Task: estimate the r2SCAN result for the complex formed by F at the O position and N at the O position in sapphire (Al₂O₃) (charge-state-specific ground-state geometry) (remark: not checked against measurements).
Answer: charge-state +1 relaxation volume, Fermi level pinned to the valence band edge 4.0 Å³ and Ω_rel for q = +1 with EF at the conduction-band minimum 11.9 Å³

Task: estimate the HSE06 result for an interstitial Sc atom in diamond cubic Si (Fd3̄m) (charge-state-specific ground-state geometry) (remark: the spin is unsure).
Answer: defect relaxation volume for q = 0 10.8 Å³, dE_f/dε for biaxial strain in the (001) plane, tension positive, q = 0 -83 meV/% and dE_f/dε (uniaxial stress ∥ [110], tensile ε > 0, q = 0) -39 meV/%

Q: What does r2SCAN give for F at the C position in 3C-SiC (F4̄3m) (charge-state-specific ground-state geometry) (remark: not checked against measurements)?
A: The charge-state +2 relaxation volume, Fermi level pinned to the valence band edge is 5.4 Å³, the Ω_rel for q = +2 with EF at the conduction-band minimum is 4.5 Å³, the ∂E^f/∂ε_biax, (001) plane, tensile ε > 0, q = +2, EF = VBM is -104 meV/%, the strain sensitivity of the defect formation energy under [110] uniaxial tensile stress, signed minimum over orientations (q = +2, Fermi level at VBM) is -56 meV/% and the formation energy change per unit tensile strain under [110] uniaxial stress, highest value over orientations, q = +2, EF at the valence band maximum is -54 meV/%.

Q: What does HSE06 give for a native Si interstitial in alpha-quartz SiO₂ (charge-state-specific ground-state geometry) (remark: a doubtful state; depends on the cell's size; an unsure charge correction; energies and stresses disagree on it; not checked against measurements)?
A: The charge-state +4 relaxation volume, Fermi level pinned to the valence band edge is 0.6 Å³ and the Ω_rel for q = +4 with EF at the conduction-band minimum is 68.0 Å³.

Task: estimate the DD-r²SCAN result for interstitial F next to interstitial H in monoclinic HfO2 (P21/c) (in its lowest form at each charge) (remark: not checked against measurements).
Answer: charge-state +1 relaxation volume, Fermi level pinned to the valence band edge 1.4 Å³ and Ω_rel for q = +1 with EF at the conduction-band minimum 2.6 Å³

Q: What does r2SCAN give for interstitial Pt in wurtzite GaN (P63mc) (in its lowest form at each charge) (remark: not checked against measurements)?
A: The charge-state +2 relaxation volume, Fermi level pinned to the valence band edge is 23.7 Å³, the Ω_rel for q = +2 with EF at the conduction-band minimum is 35.1 Å³, the ∂E^f/∂ε_biax, (001) plane, tensile ε > 0, q = +2, EF = VBM is -451 meV/%, the strain sensitivity of the defect formation energy under [100] uniaxial tensile stress, signed minimum over orientations (q = +2, Fermi level at VBM) is -155 meV/% and the formation energy change per unit tensile strain under [100] uniaxial stress, highest value over orientations, q = +2, EF at the valence band maximum is -147 meV/%.

Task: estimate the DD-r²SCAN result for Pd on Zr's site in monoclinic ZrO2 (P21/c) (in its lowest form at each charge) (remark: not checked against measurements).
Answer: charge-state -2 relaxation volume, Fermi level pinned to the valence band edge 4.5 Å³, Ω_rel for q = -2 with EF at the conduction-band minimum 3.8 Å³, ∂E^f/∂ε_biax, (001) plane, tensile ε > 0, q = -2, EF = VBM -191 meV/% and linear coefficient of E_f(ε) for uniaxial stress in the [100] direction, ε > 0 in tension, charge state -2, εF at the VBM -68 meV/%

Q: What does r²SCAN (VASP) give for Se on Ge's site at the I3 (T2) stacking fault on (0001) in Ge (P63/mmc) (charge 0)?
A: The defect relaxation volume away from the fault, in the bulk-like region is 10.0 Å³.

Task: estimate the PBEsol result for interstitial Al in C (Fd-3m) (in the lowest form on its migration path) (remark: the same calculation in r2SCAN missed its lab check).
Answer: charge-state +3 relaxation volume, Fermi level pinned to the valence band edge 14.5 Å³ and Ω_rel for q = +3 with EF at the conduction-band minimum 17.0 Å³

Task: estimate the HSE06 result for interstitial Zn in wurtzite AlN (P63mc) (in the lowest form on its migration path) (remark: a rival form or path lies close; not checked against measurements).
Answer: defect relaxation volume for q = 0 17.6 Å³